Calculated properties

crystal	space group	system	functional	remark	result
gaseous Sc(SH)3	-	name: tris(sulfanyl)scandium	ωB97M-V without VV10//ωB97X-D3(BJ)	-	magnitude of the dipole moment 0.01 D
amorphous phase of InGaZnO$_{4}$ (3 K/ps quench)	-	O atom (neighbours In at 2.08 Å (which has 5 O), In at 2.12 Å (5 O), In at 2.17 Å (6 O); 2.54 Å from the defect) at an O vacancy holding two H (charge 0; as two H on metals; the missing O was bonded to 1 In, 1 Ga and 2 Zn; nearest metals Ga at 1.9 Å, Zn at 2.2 Å, In at 2.4 Å, Zn at 2.5 Å and Ga at 3.5 Å)	r²SCAN ΔSCF	not checked against measurements; a learned potential made the glass	O 1s core-level shift (CLS) from the mean O binding energy in the pristine film -0.35 eV
isolated Mo atom on 2×1-reconstructed Si(100) with each dimer atom capped by one Cl	-	-	rev-vdW-DF2	the same calculation in r2SCAN+rVV10 missed its lab check on metal adatoms; the adatom is metastable, as it's lower once it enters or rearranges the surface; it lies within the top layers, so is no ordinary adatom	adsorption energy referenced to the isolated gas-phase atom (negative if bound) -3.750 eV
Co(iPr-amd)2 adsorbed on Co(0001)	-	iPr-amd: N,N'-diisopropylacetamidinate	rev-vdW-DF2	-	change in zero-point energy upon adsorption -0.05 eV; net Bader charge of the adsorbate -0.50 e; work function change upon adsorption at one adsorbate per 1.33 nm² -1.86 eV; ω$_{max}$ of the adsorbate (harmonic) 3106 cm⁻¹
Al–O hydrolysis (cluster: Al(OH)$_{2}$(H$_{2}$O)-OAl(OH)$_{2}$(H$_{2}$O), model for: Al$_{2}$O$_{3}$, reagent and solvent: water)	-	3 further explicit waters, in pure water, hydrolysis	B3LYP-D4/C-PCM	this method missed its lab check; the metal has fewer neighbors than in many solids, so may react far more easily than its film; the metal may hold too few waters; ωB97M-V's barriers on metals are below measured ones; forms with a further bridge, which can be much lower, were left out	Gibbs free energy rise ΔG (25 °C, between the two barrier-defining points of ωB97M-V) 32.1 kJ/mol
AlN(10-10), with one OH on each top Al and one H on each top N, after adsorbing 6.5 HF per nm²	-	0.93 nm² cell	r²SCAN+rVV10	a rebuilt layer, which a real surface needn't reach; from a provisional projection; the starting surface has a lower form	mean N–Al back-bond ICOHP on the unmodified surface (bonds that stay intact, surface N later lifted and bonded to 1 added H) -5.42 eV; mean ICOHP of unbroken N–Al backbonds after surface modification (lifted surface N bound to 1 added H) -5.38 eV
lone Ru adatom on the Pd-alloyed Mo(110) surface, with Pd in 25% of top-layer sites	-	-	r²SCAN+rVV10	the added element's arrangement is assumed	nearest-neighbour distance to Mo at the saddle point for the most facile hop 2.16 Å; elevation above the unadsorbed surface's outermost atom at the activated state of the easiest hop 1.74 Å; Bader partial charge at the lowest-barrier hop's transition state -0.32 e; absolute value of the Hirshfeld-projected spin moment on the adatom, easiest-hop TS 0.00 Bohr magnetons
amorphous In-Ga-Zn oxide (In:Ga:Zn = 3:1:2)	-	O atom (bonded to 2 In and 1 Ga; 2.51 Å from the defect) at an O vacancy (charge 0; the missing O was bonded to 1 In, 2 Ga and 1 Zn; nearest metals In at 1.7 Å, Ga at 2.0 Å, Zn at 2.1 Å, Ga at 2.2 Å and In at 3.7 Å)	DFT (r2SCAN)	such values missed their lab check; a learned potential made the glass; it may ionize in a larger cell; the sign means little, as η is near 1	¹⁷O NMR quadrupolar coupling parameter C_Q 3.95 MHz; quadrupolar asymmetry 0.99
La2O3	P-3m1	A-type structure, in shear on (0001) along [-12-10], other stresses relaxed	HSE06 on r²SCAN geometries	the structure may change to another form before the highest stress; the indices depend on the axes' setting, which may be turned 180° about c from the usual one; on a coarse k-mesh that may miss the band edges	band gap at the r2SCAN maximum stress 4.37 eV
additional sodium atom in an amorphous Si-rich SiN:H matrix with 13 atomic percent hydrogen	-	charge +1, Fermi level at mid-gap, mean over cells' lowest sites	HSE06 on r²SCAN geometries	not checked against measurements; the glass is a bond-switching model	solution energy relative to an isolated Na atom -1.76 eV
surface reaction SiCl$_{3}$CH$_{3}$(ad) → CH$_{3}$(ad) + SiCl$_{3}$(ad) on Si-terminated TiSi$_{2}$(021) (C49 phase, axis order a < c < b)	-	-	harmonic transition-state theory on r²SCAN+rVV10//rev-vdW-DF2	the same calculation in rev-vdW-DF2 missed its lab check on barriers	log10 of the rate constant of the forward reaction in s⁻¹ at 200 °C -7.4; log10 of the rate constant of the forward reaction in s⁻¹ at 300 °C -4.0; log10 of the rate constant of the forward reaction in s⁻¹ at 400 °C -1.6; log10(k$_{rev}$/s⁻¹) at 300 °C, per site at unit coverages -10.9; reactive sticking coefficient at 300 °C (log10) -17.0
zinc-blende GaAs	F-43m	Sn on Ga's site next to interstitial H, charge 0, C3v symmetry, local vibrational mode: the 2nd highest of 2, a bend or wag of H across its bond to Sn, 2-fold degenerate	PBEsol at r²SCAN's lattice	-	harmonic wavenumber for a supercell of 64 lattice sites with single-k-point sampling 692 cm⁻¹